Computed values

Crystal  Symmetry  Case  Functional  Result
La2Cu3ZnSn4  P-4m2  -  r2SCAN  unit-cell edge length a 4.508 angstrom; c lattice constant 10.76 angstrom; density ρ 7.661 g/cm^3; mean nearest-neighbor separation 2.760 angstrom; minimum distance from Cu to its nearest neighbors 2.535 angstrom; longest Cu bond length in the first coordination shell 2.674 angstrom
CoV4  Fmmm  P = 12 GPa  r²SCAN+rVV10  average DOS within approximately ±0.2 eV of the Fermi level 1.378 states/eV per atom